DFT results

At the r2SCAN+rVV10 level, monoclinic Co₂NbTe₃ (P2₁/m) shows a layer net moment of 0.61 μB per formula unit, a layer thickness between outermost nuclei of 3.82 Å, a layer spacing in the crystal of 6.91 Å and a shortest contact between layers of 3.88 Å.
According to r2SCAN, the (110) surface of Ta3Ga2 (P4/mbm) (ending in Ta2Ga2 over Ga and, on the other side, ending in Ga over Ta) has a mean surface energy of 2.77 J/m² and a mean tensile surface stress averaged over directions of 2.1 N/m.
At the HSE06 level, Mg on Zn's site next to Sn on Ga's site in InGaZnO4 (P2/m) (an ordered alloy) shows a binding energy (positive if they attract) (Fermi level at the valence band's top) of -0.01 eV, a binding energy (positive if they attract) (Fermi level at mid-gap) of -0.01 eV, a binding energy (positive if they attract) (Fermi level at the conduction band's bottom) of -0.01 eV and a binding energy (positive if they attract) (between neutral defects) of -0.01 eV.
According to r2SCAN+U, the (100) face of monoclinic Mg₂NiTa₂O₈ (C2/c) (outermost layer Mg, subsurface O) has a surface energy of 1.11 J/m².
At the r2SCAN with HSE06 band edges level, Co vacancy in 2H-AgCoO2 (P63/mmc) shows a unpaired electrons (charge +1) of 2, a unpaired electrons (charge 0) of 3, a unpaired electrons (charge -1) of 2, a unpaired electrons (charge -2) of 1 and a unpaired electrons (charge -3) of 0.00.
According to r2SCAN, a dilute Mn solute in Y3NiIr2In3 (P-62m) (remark: it replaces In; with a chemical potential of -0.73 eV for the replaced atom) has a heat of solution from its element of 0.00 eV.
According to HSE06, a random substitutional alloy of Zn₀.₅Mg₀.₅WO₄ (P2/c) has a computed band gap of 4.62 eV.
According to r2SCAN+rVV10 with HSE06 band edges, Se on Br's site in ZrNBr (R-3m) (remark: further charges may be stable) has an emission width at 300 K (electron capture at charge 0) of 0.45 eV.
According to r2SCAN with HSE06 band edges, Si at the Ge position in B20 RuGe (P2₁3) (in the growth limit that most favours this defect) has a formation energy with Fermi level in mid gap of 0.11 eV.
According to HSE06, the N-Bi pair (N_Si–Bi_Si) in diamond cubic elemental silicon (Fd3̄m) (remark: shallow levels aren't counted) has an only stable charge of 0 e.
According to HSE06, the Mg-Mg pair (Mg_Al–Mg_Al) in rhombohedral perovskite lanthanum aluminum oxide has a net spin moment (charge -2) of 0 μB.
According to r2SCAN, the (010) face of orthorhombic YCrS₃ (Pnma) (outermost layer half a layer of Cr, subsurface S) has a tensile surface stress averaged over directions of 0.2 N/m.
At the r2SCAN with HSE06 band edges level, Li at the Mg position in wurtzite-derived Mg₂SbN₃ (Cmc2₁) (in equilibrium with the host's decomposition products) (remark: further charges may be stable) shows a formation energy with Fermi level in mid gap of 2.06 eV.
According to r2SCAN with HSE06 band edges, a vacant W site in monoclinic YWN₃ (P2₁/m) has a unpaired electrons (charge +4) of 0.00, a unpaired electrons (charge +2) of 0.00, a unpaired electrons (charge +1) of 1, a unpaired electrons (charge 0) of 0.00 and a unpaired electrons (charge -1) of 1.
At the HSE06 level, N at the S position in monoclinic K₃VO₃S (P2₁/m) shows a transition level above valence band (+1/0) of 0.89 eV, a transition level below conduction band (+1/0) of 3.44 eV, a transition level above valence band (0/-1) of 2.27 eV and a transition level below conduction band (0/-1) of 2.07 eV.
At the r2SCAN+rVV10 level, the (011) face of orthorhombic CsAuTe (Pmma) (outermost layer Te, subsurface Cs) shows an outer atoms move out from slab middle (Te) of -0.08 Å.